With HSE06 on r2SCAN geometries, we obtain for an O atom (bonded to 4 In; 3.49 Å from the defect) at interstitial H (charge -1; as H on metal; nearest metals Zn at 1.6 Å, In at 2.1 Å, In at 3.1 Å, In at 3.6 Å and Zn at 3.6 Å) in non-crystalline In-Zn oxide of metal composition In:Zn = 2:1 (remark: such values missed their lab check; a learned potential made the glass; usually not the lowest form at this charge; the sign means little, as η is near 1) a nuclear quadrupole coupling constant C_Q of ¹⁷O of -2.18 MHz.
With optB88-vdW//rev-vdW-DF2, we obtain for the reaction Al(CH3)* → Al* + CH3* on Cu(111) (remark: this method puts whole depositions too far uphill) a reaction energy at infinite separation of the adsorbed species of 1.22 eV.
With HSE, we obtain for Ga on Si's site in alpha-quartz SiO2 (P3221) (charge +1, spin 1, about C1 symmetry, nucleus: O with 2 Si at 1.59 to 1.64 Å, 2.48 Å from the atom with the most spin) (remark: HSE06, which gave the structure, may spread the hole too far) a ¹⁷O isotropic hyperfine coupling constant of -3.28 MHz, an anisotropic part b of the ¹⁷O hyperfine interaction (A∥ = a_iso + 2b) of -11.5 MHz, a N↑ − N↓ in the atom's Voronoi cell of 0.127 electrons, a s-orbital spin population in the atom's PAW sphere of 0.002 electrons and a p contribution to the site's PAW-sphere spin magnetisation of 0.115 electrons.
Calculations on the reaction [I]* + Hf(NMe2)4 → NMe2* + [I]Hf(NMe2)3* (Hf(NMe2)4 = tetrakis(dimethylamido)hafnium) at a full inhibitor layer of iodoethane (bound by EtI → C2H4* + I* + ½ H2; 2.5 per nm²), less one molecule per cell, on bare Ru(0001) (1.57 nm² cell, gas at 10 Pa) with transition-state theory on rev-vdW-DF2//r2SCAN+rVV10 (remark: not checked against measurements; with estimated vibrations) yield a log10 of the surface reaction rate constant relative to the adsorbed state, k in s⁻¹, T = 250 °C of 6.4.
Calculations on the reaction Hf(Me2amd)* + F* + H(Me2amd)(g) → Hf(Me2amd)2* + HF(g) (Me2amd = N,N'-dimethylacetamidinate) at a top Hf atom (originally bonded to 5 F and 1 O) on amorphous HfO2 with 6.7 F per nm² (1.19 nm² cell) with ωB97M-V//r2SCAN+rVV10 (remark: not checked against measurements; a state may be metastable; crowded by its periodic images; one patch of a glass that a learned potential made; the surface is metastable, as it has a lower form) yield an energy of reaction for ligand uptake of 0.22 eV.
Calculations on gaseous Hguan (name: N,N'-diisopropyl-N'',N''-dimethylguanidine) with PBE0-D3(BJ)//ωB97X-D3(BJ) yield a vertical ionisation energy (VIE) of 7.73 eV and an adiabatic ionization energy (AIE) of 6.95 eV.
With harmonic transition-state theory on rev-vdW-DF2, we obtain for the reaction Al(CH3)2Cl* + CuI* → Al(CH3)2ClI* + Cu* on the Al-terminated θ-CuAl2(001) surface (remark: this method missed its lab check on barriers; the surface itself rearranges; only an estimate, as no saddle converged) a log10 of the reverse reaction rate per site in s⁻¹ at unit coverages and 300 °C of 9.1.
Calculations on interstitial H in ZnInGaO4 (R3m) (ordered model, charge +1) with r²SCAN yield a d(H–O) to the closest O atom of 0.97 angstrom, a H–Zn interatomic distance (3 closest Zn neighbours) of 2.23 angstrom, a H–O distance (2nd to 4th nearest O atoms) of 2.23 angstrom and a d(H–In) to the closest In atom of 2.38 angstrom.
With RPBE//r2SCAN+rVV10, we obtain for the etch reaction CuCl2(s) + 2 Hacac(g) → Cu(acac)2(g) + 2 HCl(g) of bulk CuCl2 (C2/m) (remark: only r2SCAN+rVV10 has a lab check's verdict) an overall ΔE per removed atom of 0.73 eV.
With r2SCAN+rVV10, we obtain for polar orthorhombic ZrO2 (space group 29) with cation-site Ba at 3.12% and compensating O vacancies on 1.56% of the O sublattice ((111) film, -3% biaxial strain, one Zr31BaO63 SQS) (remark: not checked against measurements) an average clamped static dielectric constant of 24.2, an out-of-plane static relative permittivity of the film, strain-clamped of 26.0, a one third of the trace of the optical dielectric tensor of 5.05, a static relative permittivity εr along the long axis a at constant strain of 20.3, a constant-strain static dielectric constant, b-axis component of 23.6 and an εcc(0) at fixed strain, c being the polar axis of 28.7.
Calculations on a Ga atom (bonded to 4 O; 3.03 Å from the defect) at an O vacancy holding two H (charge +2; as one H on metal and a hydroxyl; the missing O was bonded to 1 In, 2 Ga and 1 Zn; nearest metals Zn at 1.8 Å, In at 2.0 Å, Ga at 2.4 Å, Ga at 2.8 Å and Ga at 3.2 Å) in amorphous indium gallium zinc oxide with an atomic ratio of In:Ga:Zn = 1:2:1 with r²SCAN (remark: such values missed their lab check; a learned potential made the glass; includes a lasting rearrangement of the glass) yield a ⁷¹Ga quadrupolar coupling constant C_Q of 15.3 MHz and a quadrupolar asymmetry parameter ηQ of 0.72.
Calculations on the gas-phase reaction BH2(iBu) → BH + isobutane with transition-state theory on PBE0-D3(BJ) (remark: not checked against measurements) yield a base-10 logarithm of the high-pressure limiting rate constant (in s⁻¹) at 200 °C of -29.4, a base-10 logarithm of the high-pressure limiting rate constant (in s⁻¹) at 300 °C of -21.9 and a base-10 logarithm of the high-pressure limiting rate constant (in s⁻¹) at 400 °C of -16.7.
With RPBE on rescaled PBEsol geometries, we obtain for a (111)-oriented CoSi2 surface (C1 (fluorite) structure, non-reconstructed, terrace cut after a full Si/Co/Si trilayer) (remark: not checked against measurements) a specific surface energy of 1.35 J m⁻².
With r²SCAN, we obtain for a Zn atom (bonded to 4 O; 3.21 Å from the defect) at interstitial H (charge -1; as H on metal; nearest metals Zn at 1.8 Å, In at 1.9 Å, Zn at 2.9 Å, Ga at 3.0 Å and Zn at 3.2 Å) in amorphous indium gallium zinc oxide with an atomic ratio of In:Ga:Zn = 1:1:2 (remark: not checked against measurements; a learned potential made the glass; usually not the lowest form at this charge; without the cell's charged background, about 0.2 eV higher per unit of positive charge; with the core hole its sign may differ) an initial-state ΔBE(Zn 1s) vs. the Zn mean in the defect-free film of -0.10 eV and an initial-state Zn 1s core-level binding energy shift relative to the same atom in the defect-free structure of -0.02 eV.
With r2SCAN+rVV10 on rescaled rev-vdW-DF2 geometries, we obtain for substitutional Ag at the Co site 3.0 Å below the Co/Si-terminated CoSi(100) surface (remark: the same calculation in rev-vdW-DF2 missed its lab check on pure metals; the slab may have a lower magnetic state) a segregation energy relative to the equivalent site 4.3 Å below the surface (negative if this site is favored) of -0.32 eV.
Calculations on the ligand transfer F* + SiCl4 → Cl* + SiFCl3, which hands Cl to the added Al atom (originally bonded to 5 F; already with 2 Cl in place of as many F) on defective α-AlF3(01-12) surface with one AlF3 added as an ad-unit (periodic surface cell, 1.92 nm² in area) with HSE06-D3(BJ)//r2SCAN+rVV10 (remark: r2SCAN+rVV10 missed its lab check on barriers; a higher saddle may lie on the way; other bonds change too; the barrier may be largely the molecule's release from another site; the product has a lower form) yield a largest cumulative energy rise from any state to a later one on the reaction and desorption pathway of 1.24 eV.
With HSE, we obtain for hydrogen interstitial near the interface between orthorhombic Hf0.5Zr0.5O2(100) and amorphous SiO2 (2.7 Å from interface 2 in a-SiO2, bonded to 1 O for q = +1 and to 1 Si + 1 Zr for q = -1) (remark: one site in one model; its depth differs with its charge) a net spin moment, q = +1 of 0.00 μ_B, a H–O bond length, the shortest bond of the H atom, in charge state +1 of 0.964 angstrom and a Q(H) from IAO analysis, charge state +1 of 0.40 e.
With GGA-PBEsol, we obtain for P substituting for Sc at the coincidence interface of Al3Sc(111) with O-terminated α-quartz SiO2(0001) (one solute atom per 0.87 nm², matched at 3:4 surface cells, rotated by 30°, SiO2 strained by 1.7% and 1.7%) (remark: not checked against measurements; an idealized interface, with no sites tried inside the SiO2; the partner has distorted; a lower structure may exist; the solute relaxes over 1 Å off that site) a minimum segregation energy over all sites, relative to a substitutional site in bulk Al3Sc (negative if bound) of -2.88 eV.
Calculations on MoO(NH3)* on the Mo/N-terminated β-Mo2N(001) surface with optB88-vdW//rev-vdW-DF2 (remark: the same calculation in rev-vdW-DF2 missed its lab check) yield a formation energy referenced to solid Mo and gas-phase NH3, H2O and H2 of -1.29 eV.
Calculations on Cu_i in AlCu (C2/m) (β = 125°) with PBEsol + dilute-defect thermodynamics (remark: not checked against measurements) yield an effective energy of formation of the defect at low temperature, stoichiometric crystal of 0.52 eV.
With PBEsol ΔSCF on r2SCAN geometries, we obtain for Al on Hf's site next to a vacancy of O in HfZrO4 (Pc) (polar orthorhombic phase, Hf and Zr in alternate (001) planes, charge -1, on the O site with 2 Hf at 2.13 to 2.25 Å and 2 Zr at 2.13 to 2.26 Å, atom: Hf with 6 O at 2.05 to 2.23 Å, 2.1 Å from the defect) (remark: such values missed their lab check, which had only other elements; the frozen core may make Hf's shifts 10 to 20% too large) a Hf 4f BE shift vs. pristine crystal of -0.99 eV.
With transition-state theory on r2SCAN+rVV10, we obtain for the reaction OH* + Hacac → acac* + H2O (Hacac = acetylacetone (enol)) on a-Al2O3 slab with 7.2 surface OH per nm² (A = 1.11 nm², P = 10 Pa) (remark: not checked against measurements; one patch of a glass that a learned potential made; other bonds change too; the slab has a lower form) an Ea for desorption of the gaseous product (Arrhenius, 250 °C) of 0.79 eV, a log10 of the product desorption prefactor in s⁻¹ (250 °C) of 16.5 and a log10 of the first-order rate constant for desorption of the gaseous product in s⁻¹ at 250 °C of 8.9.
With r2SCAN+rVV10, we obtain for SiH3(NiPr2) on the (0001) face of β-Si3N4 with surface densities of 6.0 nm⁻² F and 6.0 nm⁻² NH (molecularly adsorbed at 0.67 per nm²) a net charge of the adsorbed species by Bader partitioning of 0.04 e and a vacuum level shift upon adsorption of -0.21 eV.
Calculations on a two-atom system of uncharged B and La in free space (b = 0 trajectory on the lowest electronic state found, as a function of relative translational energy) with scalar-relativistic ωB97M-V (remark: not checked against measurements) yield a turning-point distance for a collision energy of 1000 eV of 0.4142 angstrom and a turning-point distance for a collision energy of 3000 eV of 0.2611 angstrom.
Calculations on TiCl4 on Ir(111) bearing a (2×2) quarter layer of O at fcc sites (molecularly adsorbed at 0.98 per nm²) with rev-vdW-DF2 (remark: not checked against measurements) yield an adsorption energy E_ads (negative = exothermic) of -1.82 eV.
With LDA on r2SCAN+rVV10 geometries, we obtain for the 6-cation-layer unsupported (112) slab of anatase TiO2 (space group I41/amd) (1 HF(ads) per side per cell, cell area 29 Å²) (remark: not checked against measurements; sensitive to the arrangement of H) an abs. face-to-face vacuum-level offset of 0.01 eV.
Calculations on CH2N* ⟶ HCN* + H* at the Si-terminated (011) facet of RhSi (MnP structure type, lattice constants b < a < c) with RPBE//rev-vdW-DF2 (remark: not checked against measurements) yield a reaction energy at infinite separation of the adsorbed species of 0.48 eV.
Calculations on the gas-phase ionizing electron–MnOBr2 collision yielding Br + MnOBr⁺ + 2e with the ion in a rearranged structure with ωB97M-V//ωB97X-D3(BJ) (remark: not checked against measurements) yield a thermochemical threshold at 0 K of 11.51 eV.
Calculations on aniline adsorbed on bare MgO(100) (molecularly adsorbed at 0.71 per nm²) with r2SCAN+rVV10 yield a min. d(N–Mg), adsorbate N to surface Mg of 2.34 angstrom and a largest change in C–N bond distance upon adsorption of 0.012 angstrom.
With LC-ωPBE-D3(BJ)/SMD//B3LYP-D4, we obtain for Si–O bond cleavage by aqueous HF2⁻ at SiF2-O in the SiF2O(SiH2O) ring (a cluster model of strained SiO2) (associative pathway, 3 additional explicit waters, etchant concentration 1 mol/L) (remark: this method missed its lab check) a ΔG‡ at 25 °C (maximum rise in G from the reactants or any prior minimum) of 36.6 kJ/mol and a lg(k/s⁻¹) per bond from Eyring theory at 25 °C and c(etchant) = 1 mol/L of 6.4.
With HSE, we obtain for H_i near the interface of nitrided SiO2 with polar-face 4H-SiC (1.9 Å into the amorphous SiO2 from interface 1, the Si face, (0001), of 4H-SiC against nitrided SiO2, bonded to 1 N at charge +1, bonded to 1 Si at charge -1, Fermi level at the VBM of 4H-SiC, against H2 molecules) (remark: one site in one model; not checked against measurements) a formation energy, charge state +1 of -1.52 eV, a formation energy, charge state 0 of 2.29 eV and a formation energy, charge state -1 of 3.08 eV.
With rev-vdW-DF2//r2SCAN+rVV10, we obtain for the reaction [C6H6N]* + MoCl5 → Cl* + [C6H6N]MoCl4 at a full inhibitor layer of aniline (bound by aniline + OH* → C6H6N* + H2O; 4.2 per nm²) on Cu2O(100) with 5.6 bridging OH/nm² (model of native copper oxide) (1.43 nm² of surface per supercell) (remark: not checked against measurements; a surface atom is drawn up, over an unknown barrier; from a constrained structure, not a true saddle; its electronic state is in doubt) a TS energy relative to separated reactants of 1.57 eV.